Simulation summary

Crystal & Symmetry & Theory & Net moment [μB/atom] \\
\hline
RuLa$_2$Si$_3$ & Fmmm, no. 69 & r2SCAN meta-GGA & 0.00 \\
Na$_4$Ga$_3$Ge$_3$O$_{13}$H & R3c, no. 161 & r2SCAN meta-GGA & 0.00 \\
Sr$_2$BaIF$_5$ & P4/nmm, no. 129 & r2SCAN meta-GGA & 0.00 \\
SbAs$_2$I$_9$ & P1, no. 1 & r²SCAN+rVV10 & 0.00 \\